Q: What does hybrid DFT (HSE06) give for ZnBiAsSe (No. 160)?
A: The effective mass of electrons is 0.12 m_e.

Q: What does DFT (LDA) give for Ti₄Si₃GeTe₄ (No. 121)?
A: The calculated E_gap is 0.00 eV.

Q: What does PET-OMat-S+D3(BJ) (machine-learned potential) give for Al2PAs (R3m)?
A: The lowest optical phonon frequency at Γ (imaginary shown as negative) is 80.47 1/cm.

Task: estimate the DFT (r2SCAN) result for V₃Mo₃Si₂ (No. 155).
Answer: basal-plane ρe-ph at 300 K 41.12 μΩ-cm, phonon-induced electrical resistivity in the c direction at 300 K 38.02 μΩ-cm, electron-phonon coupling constant λ 0.345 and average distance an electron travels between collisions at 300 K 4.987 nm